Calculated properties

Fe2Pd3Ni3 (No. 6), biaxially strained by -0.75% in the (001) plane
functional: TASK
density of states within about 0.2 eV of the Fermi level: 0.867 states/eV per atom
spin polarisation near the Fermi level: -71.42 %
largest spin moment on one atom: 3.128 μB